First-principles data

| crystal | symmetry | case | functional | remark | isotropic ²⁷Al hyperfine coupling a [MHz] | axial ²⁷Al hyperfine coupling b (A∥ = a + 2b) [MHz] |
|---|---|---|---|---|---|---|
| wurtzite AlN | P63mc | P on N's site, charge +1, spin 1/2, about C3v symmetry, nucleus: Al with 3 N at 1.85 Å and 1 P at 2.42 Å, 2.42 Å from the atom with the most spin | DD-PBE0 on HSE06 geometries | the isotropic part lacks core polarization | -36.2 | 9.30 |
| α-Al2O3 | R-3c | F on O's site next to a vacancy of Al, charge 0, spin 1, about C1 symmetry, nucleus: Al with 6 O at 1.82 to 1.98 Å, 1.93 Å from the atom with the most spin | PBEsol on HSE06 geometries | the isotropic part lacks core polarization | -9.28 | 0.45 |